Calculated properties

[r2SCAN + harmonic transition-state theory] pentatitanium trisilicide [#193], H interstitial migration, no tunneling, direction unspecified (remark: not checked against measurements): deuterium-to-hydrogen diffusivity ratio at 100 °C = 1.22, deuterium-to-hydrogen diffusivity ratio at 400 °C = 0.88, deuterium-to-hydrogen diffusivity ratio at 800 °C = 0.78